1. (40-1)-oriented monoclinic TaW2Mo surface (space group No. 12): r2SCAN surface formation energy 3.27 J/m^2
2. CaAu3Ga4 (space group P4/mmm), (111) surface: r2SCAN+rVV10 (remark: perhaps lowered by a distortion) surface formation energy 1.02 J/m^2
3. Ga2O3 (space group P61), (10-10) surface: r2SCAN surface formation energy 1.16 J/m^2
4. (21-31)-oriented hexagonal VMnP surface (space group No. 189): r2SCAN+rVV10 surface formation energy 2.20 J/m^2
5. (001)-oriented monoclinic SrCa(O2)(OH)2 surface (space group No. 12): r2SCAN surface formation energy 0.12 J/m^2
6. HfZr2S3 (space group P4/nmm), (001) surface: r2SCAN+rVV10 surface formation energy 0.59 J/m^2
7. (321)-oriented cubic TaW7 surface (space group No. 229): r2SCAN surface formation energy 3.82 J/m^2
8. (331)-oriented cubic Co2MnSn surface (space group No. 225): r2SCAN surface formation energy 1.96 J/m^2
9. (120)-oriented orthorhombic Li2MgSnSe4 surface (space group No. 31): r2SCAN+rVV10 surface formation energy 0.38 J/m^2
10. LuPa3N4 (space group P4/nmm), (110) surface: PBEsol surface formation energy 1.76 J/m^2
11. (130)-oriented orthorhombic SiTe2 surface (space group No. 72): r2SCAN+rVV10 surface formation energy 0.16 J/m^2
12. (001)-oriented tetragonal Ni5PtZn2 surface (space group No. 139): r2SCAN+rVV10 surface formation energy 2.33 J/m^2
13. (20-23)-oriented hexagonal Hf2TiW3 surface (space group No. 194): r2SCAN surface formation energy 2.84 J/m^2
14. (0001)-oriented trigonal BaZr5P6 surface (space group No. 164), another cut: r2SCAN surface formation energy 1.41 J/m^2
15. VB2 (space group R-3m), (10-17) surface: r2SCAN surface formation energy 3.12 J/m^2
16. (102)-oriented tetragonal SrPt2As2 surface (space group No. 139): r2SCAN (remark: perhaps lowered by a distortion) surface formation energy 0.42 J/m^2